Formula  Symmetry  System  Functional  Remark  Surface energy σ [J/m²]
Bi1 Co1 Cu1 In1 (110)  Pmc21  t_film = 6.4 Å  MACE-MPA-0 (machine-learned potential)  -  0.4
B1 Rh6 Ti2 (111)  Fm-3m  t_film = 9.0 Å  HISS  doubtful: it includes the strain energy of another functional's geometry  2.6
As2 Hf1 Mg1 (11-20)  R3m  t_film = 7.6 Å  BEEF-vdW  doubtful: it includes the strain energy of another functional's geometry  0.9
AgCuIn2Te4  I-42m  (100) surface, 6.3 Å film  DFT (r2SCAN)  -  0.6
S1 Sb1 Sc2 (11-20)  R3m  t_film = 5.6 Å  DFT (r2SCAN)  -  1.0
TiMo3  P21/m  (010) surface, 8.8 Å film  DFT (PBEsol)  -  2.9
beta-CsBiS2 (001)  -  t_film = 7.2 Å  DFT (PBEsol)  -  0.2
B19 MoRh  Pmma  (100) surface, 8.8 Å film  DFT (r2SCAN)  -  2.4
P1 Pd1 Ru1 (110)  F-43m  t_film = 3.9 Å  hybrid DFT (HSE06)  doubtful: it includes the strain energy of another functional's geometry  1.7
cobalt phosphoselenide (CoPSe)  P213  (001) surface plane, t_film = 13.8 Å  DFT (PBEsol)  -  1.3
Mg1 N4 Zr3 (100)  I4/mmm  t_film = 9.0 Å  DFT (PBEsol)  -  1.5
Sr2TaO4  I4/mmm  (100) surface, 10.0 Å film  LDA (VWN)  doubtful: it includes the strain energy of another functional's geometry  1.2
Be1 Ge1 Sb2 (110)  I-42d  t_film = 8.2 Å  DFT (r2SCAN)  -  0.8
ordered YAs0.5Sb0.5 (11-20)  P63/mmc  t_film = 10.4 Å  DFT (PBEsol)  -  1.2
Au1 Ba2 P1 (11-20)  R3m  t_film = 9.1 Å  HISS+SOC  doubtful: it includes the strain energy of another functional's geometry  0.4
Ca1 Cu1 Pd1 Zn1 (11-20)  R3m  t_film = 4.3 Å  hybrid DFT (HSE06)  doubtful: it includes the strain energy of another functional's geometry  0.9
Co1 Sn4 (101)  P4/nbm  t_film = 8.3 Å  hybrid DFT (HSE06)  doubtful: it includes the strain energy of another functional's geometry  0.7
V4Mo3  R-3m  (0001) surface, 12.4 Å film  DFT (LDA)  doubtful: it includes the strain energy of another functional's geometry  3.5
Nb1 Ru5 (100)  Cmmm  t_film = 5.7 Å  DFT (r2SCAN)  -  3.2
AuCu2Sn4  R-3m  (0001) surface, 8.9 Å film  hybrid DFT (HSE06)  doubtful: it includes the strain energy of another functional's geometry  0.7
Au1 Ba2 Cu1 (11-20)  R3m  t_film = 4.5 Å  hybrid DFT (HSE06)  doubtful: it includes the strain energy of another functional's geometry  0.5
Al1 C1 Ti2 (11-20)  R3m  t_film = 9.1 Å  DFT (LDA)  doubtful: it includes the strain energy of another functional's geometry  2.7
Sr2NH  R-3m  (11-20) surface, 13.2 Å film  PBEsol+D3  -  1.3
Al2 C2 Cr1 Nb3 (11-20)  P3m1  t_film = 6.1 Å  DFT (PBEsol)  -  2.8
NpCl3  P63/m  (0001) surface, 8.4 Å film  MACE-MPA-0 (machine-learned potential)  -  0.0
In2 Nb5 (100)  C2/m  t_film = 5.0 Å  DFT (r2SCAN)  -  2.0
Cu1 Lu1 Si1 (11-20)  P63/mmc  t_film = 4.1 Å  hybrid DFT (HSE06)  doubtful: it includes the strain energy of another functional's geometry  1.5
B4 Co2 Ta1 (001)  Immm  t_film = 6.2 Å  DFT (PBEsol)  -  2.9
Au2 Bi1 Sn1 (11-20)  P-6m2  t_film = 6.7 Å  BLYP  doubtful: it includes the strain energy of another functional's geometry  0.2
ordered Sn0.5Ge0.5O2 (001)  Pmmm  t_film = 9.8 Å  MACE-MPA-0+D3(BJ) (machine-learned potential)  -  1.3
Hf2PtNiSi2  R3m  (11-20) surface, 6.3 Å film  PET-OMat-S+D3(BJ) (machine-learned potential)  -  2.5
Co2 In4 Sc5 (100)  Pbam  t_film = 3.7 Å  DFT (LDA)  doubtful: it includes the strain energy of another functional's geometry  1.4